DFT results

[DD-PBE0 on HSE06 geometries] bixbyite Y₂O₃, Ge_Y defect, charge 0, spin 1/2, on the Y site with 6 O at a mean 2.28 Å, about C3 symmetry, nucleus: Y with 6 O at 2.18 to 2.36 Å, 4.22 Å from the atom with the most spin, mean of 3 alike (remark: this charge is never the stable one; the isotropic part lacks core polarization): isotropic hyperfine constant a of yttrium-89 = -0.33 MHz, axial component b of the ⁸⁹Y hyperfine tensor (where A∥ = a + 2b) = -0.09 MHz